Calculated properties

1. (100) KMnTe₂ surface (I-4m2), 6.4 Å thick layer: TM (remark: doubtful) net magnetic moment μ 0.60 μB per atom